DFT results

1. Rb2PbCl6 (Fm-3m): DFT-r2SCAN lattice constant a 10.27 Å [measured: a = 10.2 Å (K2PtCl6 type)]
2. HfTi₂ (#12): DFT (LDA) volume 17.7 Å³ per atom
3. WMo (Ama2): PET-OMat-S (machine-learned potential) formation energy 0.13 eV per atom
4. ullmannite-type PdSbS(001) surface, 9.4 Å thin film: DFT-r2SCAN density of states within about 0.2 eV of the Fermi level 0.426 states/eV per atom
5. δ-TiH₂, neutral vacancy on the Ti sublattice, 48-site supercell, μ_Ti at the Ti-rich limit: DFT-r2SCAN formation energy 2.20 eV
6. V₂Te₃ (#148): DFT-PBE volume 25.0 Å³ per atom
7. 2H-WTe2 (P63/mmc): HSE06@PBE calculated band gap 1.20 eV [measured: WTe2 (1T'): band gap = 0.06 eV (monolayer, film, epitaxial, approximate, spin-orbit gap, STS and ARPES)]
8. Al4As3Sb (Pmm2), Te substituting for Sb, 1 in 4: DFT-PBE substitution energy 0.50 eV
9. cubic ZrOS(001) surface, 5.7 Å thin film: DFT (LDA) ionization potential 5.76 eV
10. LiSbSe2 (I41/amd): PET-OMat-S (machine-learned potential) volume 23.3 Å³ per atom
11. TaZrS₄ (#10): r²SCAN+rVV10 density of states within about 0.2 eV of the Fermi level 0.328 states/eV per atom
12. ZrTi2N3 (Immm), Mn substituting for Ti, 25% Mn: rSCAN density of states within about 0.4 eV of the Fermi level 0.354 states/eV per atom, spin polarisation near the Fermi level 3.93 %, net spin moment of the cell 4.563 μB, largest spin moment on one atom 4.159 μB